Computed values

## single iron atom on the (211) face of molybdenum
r2SCAN+rVV10 results
remark: this method missed its lab check on metal adatoms; the slab's magnetism may be an artefact
E_ads (vs. isolated atom, negative = bound): -4.592 eV

## clean aluminum (111) surface, ordered monolayer of the phosphonic acid C6H7O3P (R-PO(OH)2 → RPO3* + H2, R = phenyl), 4.15 molecules per square nanometre, with 2 in the computational cell
rev-vdW-DF2 results
remark: this kind of calculation missed its lab check
monolayer height, measured from the uncoated surface's highest atom to the molecules' highest atom with H omitted: 6.9 Å

## HfO2/SiO2 on Si(001), O atom (bonded to 1 Si at 1.69 Å and 2 Hf at 2.08 to 2.31 Å; 2.5 Å from the defect's centre; 0.2 Å into the amorphous SiO2 from the SiO2/HfO2 interface nearest the channel's upper face) at an O vacancy (charge 0; 2.1 Å into the amorphous SiO2 from the SiO2/HfO2 interface nearest the channel's upper face) in a stack
HSE06 results
remark: one small model of the interface
ground-state intrinsic atomic orbital charge q_IAO of O: -0.84 e

## the gas-phase addition MoO2Cl2 + GeH4 → Mo(GeH3O)(OH)Cl2
transition-state theory with Eckart tunneling on ωB97M-V//ωB97X-D3(BJ) results
remark: not checked against measurements; needs a change of spin, so may be far slower; may be far slower at low pressure; a path in another spin may be far faster
log10 of the high-pressure rate constant k_∞ (cm³ molecule⁻¹ s⁻¹) on the singlet potential energy surface at T = 100 °C: -38.5
log10 of the high-pressure rate constant k_∞ (cm³ molecule⁻¹ s⁻¹) on the singlet potential energy surface at T = 200 °C: -33.2
log10 of the high-pressure rate constant k_∞ (cm³ molecule⁻¹ s⁻¹) on the singlet potential energy surface at T = 300 °C: -29.7
log10 of the high-pressure rate constant k_∞ (cm³ molecule⁻¹ s⁻¹) on the singlet potential energy surface at T = 400 °C: -27.3

## adsorbate-free GaN(10-10), band of the skeletal bend at N bonded to two C, Ga and Hf (mixed with the skeletal bend at Ga bonded to four N; one mode per cell) at the reacting site after the step Hf(NMe2)4 → Hf(NMe2)3* + NMe2*, in-plane cell area of 1.0 nm²
PBEsol results
remark: the product may have lower forms
ν̃_harm: 457 cm-1

## amorphous In-Zn mixed oxide with a molar In-to-Zn ratio of 2:1, O atom (neighbours In at 2.07 Å (which has 5 O), In at 2.10 Å (5 O), In at 2.13 Å (5 O); 2.63 Å from the defect) at an O vacancy (charge 0; the missing O was bonded to 3 In and 1 Zn; nearest metals In at 1.6 Å, In at 2.1 Å, In at 2.4 Å, Zn at 2.7 Å and In at 3.7 Å)
r2SCAN results
remark: such values missed their lab check; a learned potential made the glass; it may ionize in a larger cell
¹⁷O C_Q: 4.53 MHz
η_Q: 0.44

## θ-aluminum oxide, V_{O}-F_{O} associate, charge 0, spin 1/2, on the O site with 3 Al at a mean 1.83 Å and the O site with 3 Al at a mean 1.79 Å, about C1 symmetry, nucleus: O with 4 Al at 1.79 to 2.04 Å, 3.06 Å from the atom with the most spin
HSE06 results
atomic p spin population ρ_p (PAW sphere): 0.027 electrons

## aluminum nitride (AlN), Mg_{Al}-B_{Al} associate, charge +1, Cs symmetry, local vibrational mode: the 2nd highest of 2
r2SCAN results
remark: may lie within the host's longitudinal optical band
isotopic shift Δν in the harmonic approximation (¹⁰B relative to ¹¹B at the B atom of the defect): 25.8 cm-1

## interstitial H in amorphous In-Sn oxide (In:Sn = 9:1), 153-atom sample no. 3, Fermi level at the conduction band minimum, against ½H2
r2SCAN results
remark: a learned potential made the glass; not checked against measurements
ΔE_f of the most stable configuration among the sites, q = +1: -1.64 eV
ΔE_f(q = -1) at the lowest-energy site, with q = -1 limited to the hydride: 1.31 eV

## SiO2/Si0.75Ge0.25(001) stack with the Si0.75Ge0.25 coherently strained to silicon, Ge atom (bonded to 3 Si at 2.41 to 2.53 Å and 1 Ge at 2.43 Å; 3.6 Å from the defect's centre; 6.5 Å into the Si0.75Ge0.25 from the other interface) at a Si vacancy (charge 0; 8.9 Å into the Si0.75Ge0.25 from the interface) in a stack
r2SCAN ΔSCF on HSE06 geometries results
remark: atoms' shifts narrowly missed their lab check; one small model of the interface; the alloy is an ordered stand-in
defect-induced shift in the Ge 2p binding energy of the same atom: -0.02 eV

## amorphous Ga-Zn mixed oxide with a molar Ga-to-Zn ratio of 2:1, O atom (bonded to 1 Ga and 2 Zn; 2.75 Å from the defect) at an O vacancy holding two H (charge 0; as two H on metals; the missing O was bonded to 2 Ga and 1 Zn; nearest metals Ga at 2.0 Å, Zn at 2.0 Å, Ga at 2.3 Å, Ga at 3.2 Å and Ga at 3.2 Å)
r2SCAN results
remark: such values missed their lab check; a learned potential made the glass
¹⁷O C_Q: 4.82 MHz
η_Q: 0.83

## polar Pca2₁ HfO2 containing Sc on 12.5% of cation sites together with compensating O-site vacancies on 3.12% of O sites, coherently strained (001) film, 0% biaxial, disorder represented by one Hf28Sc4O62 quasirandom cell, single ferroelectric domain, 1-axis long, 3-axis parallel to the fluorite-referenced polarization
r2SCAN+rVV10 results
remark: not checked against measurements
C44: 82 GPa
C55: 75 GPa
C66: 113 GPa